{"compound": "La2 Rh3 Sn5", "space_group": "Ibam, No. 72", "method": "DFT-r2SCAN", "formation energy per atom [eV/atom]": -0.8}
{"compound": "F7 Rb3 Ti1", "space_group": "P4/mbm, No. 127", "method": "DFT-r2SCAN", "bulk modulus [GPa]": 29}
{"compound": "Cu3 Mn3 S8", "space_group": "R-3m, No. 166", "method": "DFT-r2SCAN", "remark": "metallic, and in good metals electrons carry most of the heat", "K/G": 2.51, "longitudinal sound velocity [km/s]": 5.51, "shear sound velocity [km/s]": 2.81, "vm [km/s]": 3.15, "ΘD [K]": 366, "minimum lattice thermal conductivity κ_min [W/m-K]": 0.94}
{"compound": "Ca1 Cu1 Ge2 Ir1", "space_group": "I-4m2, No. 119", "method": "DFT-r2SCAN", "product of resistivity and electron mean free path along the least favourable axis [×10⁻¹⁶ Ω m²]": 14.9}
{"compound": "Cl6 Li1 Pb2 Tl1", "space_group": "R3, No. 146", "method": "r2SCAN shifted to the HSE06 gap with spin–orbit coupling", "no(589 nm)": 2.14, "refractive index along the c axis at 589 nm": 2.11}
{"compound": "Tl3La2CeS6", "space_group": "C2/m", "method": "r2SCAN+rVV10", "average Bader volume per Tl atom [Å³]": 31.3, "average Bader volume per La atom [Å³]": 21.3, "average Bader volume per Ce atom [Å³]": 20.6, "average Bader volume per S atom [Å³]": 31.0}
{"compound": "Rb2Ag2TiSe4", "space_group": "C222", "method": "r2SCAN+rVV10", "Se 4p orbital occupancy per atom": 4.9, "occupied Se 4p band centre relative to the VBM [eV]": -2.40}
{"compound": "F12 Mg3 Rb2 Sc1", "space_group": "R-3m, No. 166", "method": "DFT-r2SCAN", "volume [Å^3/atom]": 16}
{"compound": "Bi8 Ca4 Pd3", "space_group": "P-4m2, No. 115", "method": "r2SCAN+rVV10", "unscreened Drude plasma frequency ħω_p [eV]": 4.34, "minimum unscreened plasma energy over polarizations [eV]": 1.88, "lowest-energy plasmon [eV]": 13.26, "LSPR quality factor −ε′/ε″ (λ = 633 nm)": 1.5, "opaque-surface solar absorptance α_sol [%]": 28, "luminous transmittance of a 10 nm thick film [%]": 44}
{"compound": "ordered Ta0.5Nb0.5O2", "space_group": "I4_1md, No. 109", "method": "r2SCAN with spin–orbit coupling", "band gap Eg including spin-orbit coupling (r2SCAN) [eV]": 0.36}
{"compound": "Ac2 H4 Te1", "space_group": "R-3m, No. 166", "method": "DFT-r2SCAN", "volume [Å^3/atom]": 19}
{"compound": "Al1 Mg6 Sn1", "space_group": "P4/mmm, No. 123", "method": "DFT-r2SCAN", "EFG Vzz (Al) [×10²¹ V/m²]": -0.41, "η of the EFG at Al": 0.00, "magnitude of CQ(Al) [MHz]": 1.47, "highest ν_NQR(Al) [MHz]": 0.440, "EFG Vzz (Sn) [×10²¹ V/m²]": 3.13, "η of the EFG at Sn": 0.00}